We ran r²SCAN+rVV10 on YAc3Te6 (space group R-3c) and found that its mass density is 7.15 g cm⁻³, its energy relative to the most stable decomposition products is 47 meV per atom and its cohesive energy (E_coh) is 4.90 eV/atom.

When Sr2CrOsO6 (space group Fm-3m) is calculated with DFT-r2SCAN, the mass density is 7.18 g cm⁻³, the energy relative to the most stable decomposition products is -76 meV per atom and the cohesive energy (E_coh) is 5.65 eV/atom.

Experimentally, Tl2S (R-3) has a density of 8.39 g/cm³ (298 K) and a cohesive energy of 2.52 eV per atom (heats of formation). When thallium(I) sulfide (Tl2S) (space group P-3m1) is calculated with r²SCAN+rVV10, the mass density is 8.13 g cm⁻³, the cohesive energy (E_coh) is 2.99 eV/atom and the DOS at the Fermi level is 0.064 per eV per atom.

When KCu2As4 (space group Fddd) is calculated with DFT-r2SCAN, the mass density is 5.08 g cm⁻³, the energy relative to the most stable decomposition products is 14 meV per atom, the cohesive energy (E_coh) is 3.09 eV/atom and the DOS at the Fermi level is 0.21 per eV per atom.

We ran r²SCAN+rVV10 on TlBi3O4Br2 (space group P4/mmm) and found that its mass density is 8.59 g cm⁻³ and its cohesive energy (E_coh) is 3.71 eV/atom.

We ran DFT-r2SCAN on KAg4F4 (space group C2/m) (no spin) and found that its mass density is 6.34 g cm⁻³, its cohesive energy (E_coh) is 3.17 eV/atom and its DOS at the Fermi level is 0.076 per eV per atom.

We ran DFT-PBE on CeScSi (space group I4/mmm) and found that its mass density is 4.95 g cm⁻³, its energy relative to the most stable decomposition products is 68 meV per atom, its cohesive energy (E_coh) is 4.89 eV/atom and its DOS at the Fermi level is 2.56 per eV per atom.

When Gd3Au4Bi4 (space group P-43m) is calculated with DFT-r2SCAN, the mass density is 11.08 g cm⁻³, the cohesive energy (E_coh) is 3.79 eV/atom and the DOS at the Fermi level is 0.439 per eV per atom.

We ran r²SCAN+D4 on Bi4Ge5Te11 (space group R-3m) and found that its mass density is 7.02 g cm⁻³ and its energy relative to the most stable decomposition products is 24 meV per atom.

We ran DFT-r2SCAN on RbKBi2O4 (space group C2) and found that its mass density is 6.20 g cm⁻³ and its cohesive energy (E_coh) is 3.66 eV/atom.

We ran DFT-PBE on LiCaAs (space group Pnma) and found that its mass density is 3.26 g cm⁻³, its energy relative to the most stable decomposition products is -112 meV per atom and its cohesive energy (E_coh) is 3.23 eV/atom.

We ran DFT-r2SCAN on CsFeO2 (space group I-42d) and found that its mass density is 4.99 g cm⁻³, its energy relative to the most stable decomposition products is -126 meV per atom and its cohesive energy (E_coh) is 4.54 eV/atom.